First-principles data

1. HfTa₆Mo₂ in C2/m: r2SCAN+SOC calculated energy gap 0.00 eV
2. (11-20)-oriented Ti₄AuInC₂ surface in P-6m2, 6.1 Å film: hybrid DFT (HSE06) electronic density of states near the Fermi level (within about 0.2 eV) 0.402 states/eV per atom
3. Ta2NbGe2 in P4/mbm, (100) surface, 10.2 Å film: DFT (r2SCAN) surface energy per unit area 2.18 J m-2
4. MgCd₂HgTe₄ in I-42m, Ga substitutional on Hg (GaHg), 1 in 4: DFT (LDA) (remark: doubtful: it includes the strain energy of another functional's geometry) energy of substitution 0.35 eV
5. (010)-oriented Mg₅Rh₆Si surface in Cmmm, 12.9 Å film: DFT (r2SCAN) (remark: doubtful) electronic density of states near the Fermi level (within about 0.2 eV) 0.500 states/eV per atom
6. La₂Ir₄Sn₃Ge in P-4m2, neutral Sn vacancy (VSn) (4-fold site), 30-atom cell: hybrid DFT (HSE06) electronic density of states near the Fermi level (within about 0.4 eV) 0.397 states/eV per atom
7. NbW2MoTe8 in P3m1, Sc substituting for W (site 1 of 2), 1 in 6: r2SCAN+SOC electronic density of states near the Fermi level (within about 0.4 eV) 0.419 states/eV per atom
8. MnPtSe₂S₂ in P2/m: PBE0-1/3 (remark: not the ground state) maximum site-projected spin moment 3.749 μB